| Compound | Case | Theory | Remark | Stable charge state at the VBM of GaAs [e] | Stable charge state at the CBM of GaAs [e] |
|---|---|---|---|---|---|
| Ga on As's site near the interface of Al2O3 on As-terminated GaAs(001) | 6.5 Å into the GaAs from interface 2, the lower As-terminated (001) face of GaAs against Al2O3, at a site bonded to 4 Ga | TASK | one site in one model; shallow levels aren't counted | 0.00 | -2 |